## elementary step cyclo[C(CC)CHCH(O)CHCHCH]* + O* -> cyclo[C(CC)CCH(O)CHCHCH]* + OH* on the Mo(111) surface
r2SCAN+rVV10//rev-vdW-DF2 results
remark: the same calculation in rev-vdW-DF2 missed its lab check
activation energy relative to the separately adsorbed reactants: 1.68 eV

## reaction Ru(dmbd)(CO)3* + O* → Ru(dmbd)(CO)2* + CO2* on Ru(0001) precovered with 5.0 O per nm², 1.59 nm² cell, dmbd: 2,3-dimethylbutadiene
RPBE//rev-vdW-DF2 results
remark: only an estimate, as no saddle converged
activation energy relative to the separately adsorbed reactants: 1.79 eV